At the r2SCAN with independent particles and r2SCAN0's gap, at 193 nm level, pyrochlore scandium pyrogermanate (gap: own, wavelength: 193, thickness: 500) shows a sub-direct-gap refractive index n(193 nm) of 2.257 and a birefringence Δn at 193 nm for a photon energy below the direct gap of 0.000.